Computed values

When an In atom (with a share of the trapped electrons; neighbours O at 2.18, 2.18, 2.45 and 2.53 Å; nearest metal Ga at 2.67 Å; 3.57 Å from the defect) at interstitial H (charge -1; as a hydroxyl; nearest metals Ga at 2.5 Å, Ga at 2.5 Å, Ga at 2.7 Å, Ga at 3.0 Å and Ga at 3.1 Å) in amorphous In-Ga-O with In:Ga = 1:5 is calculated with LAK ΔSCF on r²SCAN geometries (remark: not checked against measurements; a learned potential made the glass; metals trap two of the electrons, and in HSE06 such forms are almost never as stable as charge +1; includes a lasting rearrangement of the glass; without the cell's charged background, about 0.2 eV higher per unit of positive charge), the ΔEB(In 3d) with respect to the pristine-film In average is -0.50 eV.

We ran r²SCAN ΔSCF on the metal atom (of those within 4 Å) whose 1s level changes most at interstitial H (charge +1) in amorphous In-Ga-Zn-O (In:Ga:Zn = 5:1:3) (remark: not checked against measurements; a learned potential made the glass; without the cell's charged background, about 0.2 eV higher per unit of positive charge; some sites include a lasting rearrangement of the glass) and found that its In 3d ⟨ΔEb⟩ over 8 In sites (zero at the mean In binding energy of the film without defects) is 0.28 eV, its lowest In 3d chemical shift from the mean indium binding energy in the defect-free film (8 sites where the atom is indium) is -0.13 eV, its In 3d core-level binding energy shift relative to the In average in the defect-free film (maximum over 8 sites where the atom is In) is 0.78 eV, its average In 3d binding energy shift of the 5 In atoms coordinated by 5 O, with respect to the In average in the defect-free film is 0.31 eV and its average In 3d binding energy shift of the 3 In atoms coordinated by 6 O, with respect to the In average in the defect-free film is 0.22 eV.

We ran HSE06 ΔSCF on r²SCAN geometries on an In atom (neighbours O at 2.06, 2.12, 2.15, 2.29, 2.31 and 2.45 Å; nearest metal Zn at 2.93 Å; 3.43 Å from the defect) at interstitial H (charge +1; as a hydroxyl; nearest metals Zn at 2.5 Å, Ga at 2.6 Å, In at 2.6 Å, Zn at 2.9 Å and In at 3.1 Å) in amorphous InGaZnO4 generated with a cooling rate of 270 K/ps (remark: not checked against measurements; a learned potential made the glass; without the cell's charged background, about 0.2 eV higher per unit of positive charge) and found that its ΔEB(In 3d) with respect to the pristine-film In average is -0.07 eV.

When an In atom (neighbours O at 2.03, 2.08, 2.13 and 2.14 Å; nearest metal Zn at 2.94 Å; 2.15 Å from the defect) at an O vacancy (charge +2; the missing O was bonded to 4 In; nearest metals In at 2.1 Å, In at 2.2 Å, In at 2.4 Å, In at 2.8 Å and Zn at 3.0 Å) in amorphous In-Zn-O with In:Zn = 1:2 is calculated with r²SCAN ΔSCF (remark: not checked against measurements; a learned potential made the glass; includes a lasting rearrangement of the glass; without the cell's charged background, about 0.2 eV higher per unit of positive charge), the ΔEB(In 3d) with respect to the pristine-film In average is 0.52 eV.

When the mean line of the regular In atoms inside the InP in a stack of epitaxial In0.5Ga0.5As on InP(001) with no misfit strain relaxation is calculated with r²SCAN ΔSCF on HSE06 geometries (remark: one small model of the interface; the alloy is an ordered stand-in; includes this model's interface dipole), the In 3d binding energy shift relative to the average inside the In0.5Ga0.5As layer is 0.15 eV.

We ran r²SCAN ΔSCF on an In atom (neighbours O at 2.05, 2.06 and 2.21 Å; H at 1.73 Å; nearest metal Ga at 3.05 Å; 1.73 Å from the defect) at interstitial H (charge -1; as H on metal; nearest metals In at 1.7 Å, Zn at 1.9 Å, Ga at 2.3 Å, Ga at 2.9 Å and In at 3.3 Å) in amorphous In-Ga-Zn-O (In:Ga:Zn = 1:3:2) (remark: not checked against measurements; a learned potential made the glass; usually not the lowest form at this charge; without the cell's charged background, about 0.2 eV higher per unit of positive charge) and found that its ΔEB(In 3d) with respect to the pristine-film In average is 0.19 eV.

When an In atom (neighbours O at 2.02, 2.11, 2.11, 2.25, 2.27 and 2.37 Å; nearest metal Ga at 2.93 Å) in amorphous In-Ga-Zn-O (In:Ga:Zn = 1:3:6) (defect-free, quenched sample 3) is calculated with LAK ΔSCF on r²SCAN geometries (remark: not checked against measurements; a learned potential made the glass), the ΔEB(In 3d) with respect to the pristine-film In average is 0.00 eV.

When an In atom (with a share of the trapped electrons; neighbours O at 2.09, 2.13, 2.18 and 2.41 Å; nearest metal In at 2.86 Å; 1.47 Å from the defect) at an O vacancy (charge 0; the missing O was bonded to 3 In and 1 Ga; nearest metals In at 1.5 Å, In at 1.9 Å, Ga at 2.4 Å, In at 2.8 Å and Zn at 3.2 Å) in amorphous In-Ga-Zn oxide (In:Ga:Zn = 2:1:1) is calculated with LAK ΔSCF on r²SCAN geometries (remark: not checked against measurements; a learned potential made the glass; includes a lasting rearrangement of the glass), the ΔEB(In 3d) with respect to the pristine-film In average is -0.23 eV.